Simulation summary

Task: estimate the RPBE result for Sn_Ir at the Σ5 (310)[001] STGB of CsCl-type IrAl (area per solute atom of 0.85 nm²) (remark: not checked against measurements).
Answer: E$_{seg}$,min (from a substitutional site in bulk IrAl, negative if bound) -2.62 eV